First-principles data

compound	space group	theory	formation enthalpy [eV/atom]
silver copper fluoride (AgCuF6)	R-3	PBE	-1.18
Na2MgIn2S5	R3m	r²SCAN+rVV10	-1.21